| Formula | Symmetry | System | Functional | Remark | E_f [eV per atom] | expt. |
|---|---|---|---|---|---|---|
| triclinic Ca4Zr4S7O5 | No. 1 | - | r2SCAN meta-GGA | doubtful: it includes the strain energy of another functional's geometry | -2.59 | - |
| orthorhombic Sc3CoC4 | No. 71 | - | DFT-LDA | doubtful: it includes the strain energy of another functional's geometry | -0.54 | - |
| Sc2GaAlO6 | R3 | - | DFT (PBE) | doubtful: it includes the strain energy of another functional's geometry | -2.90 | - |
| triclinic AuH4CoO4 | No. 2 | - | r2SCAN+rVV10 | - | -0.87 | - |
| monoclinic SnPbGe2Si2 | No. 8 | - | rSCAN | doubtful: it includes the strain energy of another functional's geometry | 0.17 | - |
| 1T-SnSe2 | - | - | PBE+D3 | - | -0.34 | formation enthalpy = -124.7 kJ/mol (298 K) |
| monoclinic Li12Cl9I2Br | No. 12 | - | PBE+D3(BJ) | - | -1.84 | - |
| K4Ag2NbVS8 | F222 | - | revPBE | doubtful: it includes the strain energy of another functional's geometry | -0.95 | - |
| monoclinic NbW3S8 | No. 8 | 2D sheet, 1L nanosheet | r2SCAN+D3(BJ) | - | -0.96 | - |
| orthorhombic NaLaZr2O6 | No. 65 | - | DFT (PBE) | - | -3.13 | - |
| monoclinic TaNbW2 | No. 10 | - | MACE-MPA-0 (machine-learned potential) | - | -0.06 | - |
| monoclinic Ta8NbWC10 | No. 10 | - | DFT (PBEsol) | - | -0.58 | - |